Computed values

Task: estimate the DFT (r2SCAN) result for VNi in I41/amd, tetragonal.
Answer: mean atomic volume 12.0 Å³ per atom

Task: estimate the TM result for NbPt6Sn in P4/mmm, tetragonal.
Answer: N(E) within ~0.2 eV of EF 0.641 states/eV per atom